Calculated properties

ZnSe, bands: hse06, direction: fastest, kelvin: 300, field: 100, length: 50, mass: 0.14, screening: 0.056 | ensemble Monte Carlo (on r2SCAN's valleys corrected by HSE06, with an input set by hand) (remark: with an input chosen by hand) | transient electron drift velocity averaged over the initial 50 nm at 100 kV/cm 2.96 10⁷ cm/s | electron mobility parallel to the electric field (Monte Carlo) 660 cm²/(V s)
MgZn2Se3 in #9, bands: hse06, direction: fastest, kelvin: 300, field: 100, length: 50, height: 0.9 | ensemble Monte Carlo (on r2SCAN's valleys corrected by HSE06, with an input set by hand) (remark: with an input chosen by hand) | transient electron drift velocity averaged over the initial 50 nm at 100 kV/cm 2.79 10⁷ cm/s | electron mobility parallel to the electric field (Monte Carlo) 600 cm²/(V s)
InSnS3 in #162, bands: hse06, direction: fastest, kelvin: 300, field: 100, length: 50, deformation: 1.85 | ensemble Monte Carlo (on r2SCAN's valleys corrected by HSE06, with an input set by hand) (remark: with an input chosen by hand, with the atoms held under strain) | transient electron drift velocity averaged over the initial 50 nm at 100 kV/cm 2.25 10⁷ cm/s | electron mobility parallel to the electric field (Monte Carlo) 470 cm²/(V s)
CdGeP2 chalcopyrite, bands: hse06, direction: fastest, kelvin: 300, field: 100, length: 50, height: 0.45 | ensemble Monte Carlo (on r2SCAN's valleys corrected by HSE06, with an input set by hand) (remark: with an input chosen by hand) | transient electron drift velocity averaged over the initial 50 nm at 100 kV/cm 4.16 10⁷ cm/s | electron mobility parallel to the electric field (Monte Carlo) 3800 cm²/(V s)
MgBe2P2 in P-3m1 | ensemble Monte Carlo (on r2SCAN's valleys corrected by HSE06) (remark: with couplings borrowed from higher states) | transient electron drift velocity averaged over the initial 50 nm at 100 kV/cm 1.73 10⁷ cm/s | electron drift velocity at 100 kV/cm 1.81 10⁷ cm/s
wurtz-kesterite Ag2ZnSiS4 | ensemble Monte Carlo (on r2SCAN's valleys corrected by HSE06) | transient electron drift velocity averaged over the initial 50 nm at 100 kV/cm 2.12 10⁷ cm/s | electron drift velocity at 100 kV/cm 1.44 10⁷ cm/s
cubic spinel ZnAl2S4, bands: hse06, direction: fastest, kelvin: 300, field: 100, length: 50, mass: 0.27 | ensemble Monte Carlo (on r2SCAN's valleys corrected by HSE06, with an input set by hand) (remark: with an input chosen by hand) | transient electron drift velocity averaged over the initial 50 nm at 100 kV/cm 1.32 10⁷ cm/s | electron mobility parallel to the electric field (Monte Carlo) 320 cm²/(V s)
InSiS3 in #162 | ensemble Monte Carlo (on r2SCAN's valleys corrected by HSE06) | transient electron drift velocity averaged over the initial 50 nm at 100 kV/cm 1.607 10⁷ cm/s | electron drift velocity at 100 kV/cm 1.10 10⁷ cm/s
NaAlTe2 in #140 | ensemble Monte Carlo (on r2SCAN's valleys corrected by HSE06) (remark: with the atoms held under strain) | transient electron drift velocity averaged over the initial 50 nm at 100 kV/cm 1.30 10⁷ cm/s | electron drift velocity at 100 kV/cm 0.92 10⁷ cm/s
Ca2CdSe3 in Cc, bands: hse06, direction: fastest, kelvin: 300, field: 100, length: 50, alpha: 1.8 | ensemble Monte Carlo (on r2SCAN's valleys corrected by HSE06, with an input set by hand) (remark: with an input chosen by hand) | transient electron drift velocity averaged over the initial 50 nm at 100 kV/cm 0.962 10⁷ cm/s | electron mobility parallel to the electric field (Monte Carlo) 140 cm²/(V s)
CdIn2SiAs4 in #121 | ensemble Monte Carlo (on r2SCAN's valleys corrected by HSE06) | transient electron drift velocity averaged over the initial 50 nm at 100 kV/cm 5.97 10⁷ cm/s | electron drift velocity at 100 kV/cm 0.61 10⁷ cm/s
Ag2InGaSe4 in #82 | ensemble Monte Carlo (on r2SCAN's valleys corrected by HSE06) | transient electron drift velocity averaged over the initial 50 nm at 100 kV/cm 4.23 10⁷ cm/s | electron drift velocity at 100 kV/cm 0.55 10⁷ cm/s
chalcopyrite MgSiAs2 in I-42d, bands: hse06, direction: fastest, kelvin: 300, field: 100, length: 50, height: 0.53 | ensemble Monte Carlo (on r2SCAN's valleys corrected by HSE06, with an input set by hand) (remark: with an input chosen by hand) | transient electron drift velocity averaged over the initial 50 nm at 100 kV/cm 1.84 10⁷ cm/s | electron mobility parallel to the electric field (Monte Carlo) 570 cm²/(V s)
Mg2Ga2Te5 in #164, bands: hse06, direction: fastest, kelvin: 300, field: 100, length: 50 | ensemble Monte Carlo (on r2SCAN's valleys corrected by HSE06) | transient electron drift velocity averaged over the initial 50 nm at 100 kV/cm 2.58 10⁷ cm/s | electron mobility parallel to the electric field (Monte Carlo) 780 cm²/(V s)
BeCdSi2As4 in #82, bands: hse06, direction: fastest, kelvin: 300, field: 100, length: 50, alpha: 0.48 | ensemble Monte Carlo (on r2SCAN's valleys corrected by HSE06, with an input set by hand) (remark: with an input chosen by hand) | transient electron drift velocity averaged over the initial 50 nm at 100 kV/cm 1.22 10⁷ cm/s | electron mobility parallel to the electric field (Monte Carlo) 450 cm²/(V s)
Ag2GaBSe4 in #82 | ensemble Monte Carlo (on r2SCAN's valleys corrected by HSE06) | transient electron drift velocity averaged over the initial 50 nm at 100 kV/cm 3.56 10⁷ cm/s | electron drift velocity at 100 kV/cm 0.86 10⁷ cm/s
Mg2HgCdSe4 in I-42m | ensemble Monte Carlo (on r2SCAN's valleys corrected by HSE06) | transient electron drift velocity averaged over the initial 50 nm at 100 kV/cm 2.70 10⁷ cm/s | electron drift velocity at 100 kV/cm 1.14 10⁷ cm/s
BaYCuSe3 in #63 | ensemble Monte Carlo (on r2SCAN's valleys corrected by HSE06) | transient electron drift velocity averaged over the initial 50 nm at 100 kV/cm 0.82 10⁷ cm/s | electron drift velocity at 100 kV/cm 0.89 10⁷ cm/s
PbBiO2I in #107 | ensemble Monte Carlo (on r2SCAN's valleys corrected by HSE06) | transient electron drift velocity averaged over the initial 50 nm at 100 kV/cm 0.76 10⁷ cm/s | electron drift velocity at 100 kV/cm 0.79 10⁷ cm/s
Ag2Al2Te3Se in #5 | ensemble Monte Carlo (on r2SCAN's valleys corrected by HSE06) | transient electron drift velocity averaged over the initial 50 nm at 100 kV/cm 3.26 10⁷ cm/s | electron drift velocity at 100 kV/cm 0.74 10⁷ cm/s